Compound  Symmetry  Theory  Remark  Energy of mixing from HfO2 and ZrO2 in the P42/nmc structure [meV/atom]
ordered Hf0.75Zr0.25O2  I-42m, #121  r²SCAN  doubtful: it includes the strain energy of another functional's geometry  0.778